Calculated properties

CoSe (space group Pmmn, #59) by r2SCAN+rVV10 -> formation enthalpy -0.20 eV per atom; vs lab value: CoSe (P63/mmc): formation enthalpy = -14.6 kcal/mol (298 K)
CaZn2TcN4 (space group Pmn21, #31) by r²SCAN -> calculated bandgap 0.45 eV
EuIr2B2 (space group Fddd, #70) by r²SCAN -> plasma energy 2.46 eV, Fermi velocity v_F (rms) 3.38 ×10⁵ m/s, λ × ρ_0 31.1 ×10⁻¹⁶ Ω m², lowest Drude plasma frequency 2.00 eV, largest principal plasma frequency 2.74 eV, ρλ along the most favorable axis 24.3 ×10⁻¹⁶ Ω m²
CsOH (space group P21/m, #11) by HSE -> calculated bandgap 5.11 eV
C18H18O6Zn (space group C2) by HSE -> calculated bandgap 3.64 eV
Fr2LiPuBr6 (space group Fm-3m, #225) by r2SCAN+U -> electric field gradient (EFG) V_zz at bromine nuclei 10.3 ×10²¹ V/m², Br-site field-gradient asymmetry parameter 0.04, modulus of the bromine nuclear quadrupole coupling e²Qq/h 76.9 MHz, highest nuclear quadrupole resonance frequency of bromine 38.5 MHz
Mg2TiRh4In (space group P4/mmm) by r²SCAN -> plasma energy 3.91 eV, Fermi velocity v_F (rms) 5.97 ×10⁵ m/s, λ × ρ_0 21.4 ×10⁻¹⁶ Ω m², lowest Drude plasma frequency 3.76 eV, largest principal plasma frequency 4.20 eV, ρλ along the most favorable axis 19.6 ×10⁻¹⁶ Ω m²
K2CuAuCl6 (space group I4/mmm, #139) by r2SCAN+rVV10 -> volume per atom 24.9 Å³ per atom
Ti3NiBi (space group P21/m, #11) by r²SCAN -> shear modulus 46.4 GPa, modulus of elasticity 121 GPa, Poisson's ratio σ 0.31, ρ_calc 7.60 g/cm^3, bulk modulus of elasticity 104 GPa, universal anisotropy 0.74
Na2Cr2SiSe6 (space group C2/m, #12) by r²SCAN -> average volume of sodium atoms by Bader partitioning 9.9 Å3, average volume of chromium atoms by Bader partitioning 10.7 Å3, average volume of silicon atoms by Bader partitioning 8.6 Å3, average volume of selenium atoms by Bader partitioning 32.0 Å3
FeAs2O6 (space group C2/m, #12) by r2SCAN+U -> m_n* at 2° to the bc-plane normal 0.33 m0, electron effective mass along b 0.34 m0, electron effective mass in a direction tilted 2 degrees from the c axis 0.46 m0
V3MnRu2 (space group P4/mmm, #123) by r²SCAN -> formation enthalpy -0.28 eV per atom
Na5Nd4Si4O16F (space group I-4, #82) by r²SCAN -> Nd 5d orbital occupancy per atom 1.2, occupied Nd 5d band center relative to the valence band maximum -2.59 eV, Si 3p orbital occupancy per atom 0.9, occupied Si 3p band center relative to the valence band maximum -3.44 eV, O 2p orbital occupancy per atom 5.1, occupied O 2p band center relative to the valence band maximum -1.85 eV
Mg7Zr (space group I4/mmm, #139) by r²SCAN -> Zr 4d orbital occupancy per atom 4.0, occupied Zr 4d band center relative to the Fermi level -0.99 eV
La8P3OS4 (space group R-3m, #166) by r2SCAN+rVV10 -> wavelength of the dip in R(λ) 650 nm, reflectance at the dip 5 %
La2Pd2Pt5Sb (space group P4/mbm, #127) by r²SCAN -> reflectivity for light of wavelength 450 nm 50 %, reflectivity for light of wavelength 550 nm 57 %, reflectivity for light of wavelength 633 nm 57 %, reflectivity for light of wavelength 650 nm 57 %
GaRhF6 (space group R-3) by r²SCAN -> electron DOS mass m_de 6.2 m0, N_C (300 K) 3.8e+20 per cm³, energy of the next conduction band above the lowest one 0.43 eV, hole effective mass m_p* 9.5 m0, hole DOS mass m_dh 16 m0, effective density of states in the valence band at room temperature 1.6e+21 per cm³
Sc2Pd6Ga (space group R-3m, #166) by r²SCAN -> electric field gradient (EFG) V_zz at scandium nuclei 1.73 ×10²¹ V/m², Sc-site field-gradient asymmetry parameter 0.00, modulus of the scandium nuclear quadrupole coupling e²Qq/h 9.20 MHz, highest nuclear quadrupole resonance frequency of scandium 1.97 MHz, electric field gradient (EFG) V_zz at palladium nuclei -9.35 ×10²¹ V/m², Pd-site field-gradient asymmetry parameter 0.29
SrGa2Se2S2 (space group Cccm, #66) by r2SCAN + spin-orbit coupling -> magnitude of the valence-band spin splitting 0.00 meV, valence-band spin-splitting coefficient α 0.00 eV Å, spin-splitting energy ΔE (CB) 0.00 meV, conduction-band spin-splitting constant α 0.00 eV Å
Ca2LaSbO6 (space group P21/c, #14) by r²SCAN -> C44 55.9 GPa, C55 55.6 GPa, C66 68.1 GPa, C15 3.6 GPa, C25 22.0 GPa, C35 -18.5 GPa
Ba2IrGaN (space group P4/mmm) by r2SCAN+rVV10 -> Ba 5p orbital occupancy per atom 5.9, occupied Ba 5p band center relative to the Fermi level -13.54 eV, Ir 5d orbital occupancy per atom 7.7, occupied Ir 5d band center relative to the Fermi level -2.75 eV, Ga 4s orbital occupancy per atom 1.7, occupied Ga 4s band center relative to the Fermi level -5.66 eV
TlCeF5 (space group Immm, #71) by r²SCAN -> electric field gradient (EFG) V_zz at thallium nuclei 7.06 ×10²¹ V/m², Tl-site field-gradient asymmetry parameter 0.49, electric field gradient (EFG) V_zz at cerium nuclei 14.5 ×10²¹ V/m², Ce-site field-gradient asymmetry parameter 0.26
hexagonal elpasolite Cs2NaAlF6 by GW (G0W0@r2SCAN) -> calculated smallest direct gap 11.72 eV, Z factor at the valence band edge 0.82, Z_CBM 0.90, calculated band gap in the presence of spin-orbit coupling 11.69 eV, calculated spin-orbit-corrected direct band-gap energy 11.72 eV
CaPd5B2 (space group Immm, #71) by r²SCAN -> DOS at the Fermi level 0.19 per eV per atom
ScCo2IrB (space group P4/mmm, #123) by r²SCAN -> Sc 3d orbital occupancy per atom 1.8, occupied Sc 3d band center relative to the Fermi level -2.78 eV, Co 3d orbital occupancy per atom 7.8, occupied Co 3d band center relative to the Fermi level -2.33 eV, Ir 5d orbital occupancy per atom 8.0, occupied Ir 5d band center relative to the Fermi level -3.64 eV
IrSi4P4 (space group P1, #1) by r²SCAN -> reflectivity for light of wavelength 450 nm 39 %, reflectivity for light of wavelength 550 nm 28 %, reflectivity for light of wavelength 633 nm 23 %, reflectivity for light of wavelength 650 nm 22 %
NbV2Al4 (space group I4/mmm) by r²SCAN -> average imaginary part of the interband relative permittivity (800–2500 nm) 22
Hf2ZrN (space group Cmmm) by r²SCAN -> ε_2 at 3 eV excluding the intraband (Drude) term 13, ε_2 at 5 eV excluding the intraband (Drude) term 5.7
CH8CuN2O5P2 (space group C2/c, #15) by r2SCAN+rVV10 -> Pugh's ductility index (B/G) 2.25, speed of longitudinal sound waves 3.93 km s⁻¹, speed of sound (transverse waves) 2.08 km s⁻¹, Debye velocity 2.32 km s⁻¹, characteristic Debye temperature Θ 329 K, minimum lattice thermal conductivity κ_min 1.0 W m⁻¹ K⁻¹
KAuBr4 (space group P21/c, #14) by r2SCAN+rVV10 -> hole effective mass along the c axis 1.6 m0, m_h* along b 2.6 m0, m_h* normal to the bc plane 35 m0
ZrFeGa (space group Imma, #74) by r²SCAN -> electric field gradient (EFG) V_zz at gallium nuclei 6.16 ×10²¹ V/m², Ga-site field-gradient asymmetry parameter 0.29, modulus of the gallium nuclear quadrupole coupling e²Qq/h 25.5 MHz, highest nuclear quadrupole resonance frequency of gallium 12.9 MHz
rock-salt NpS by r²SCAN -> ρ_calc 9.84 g/cm^3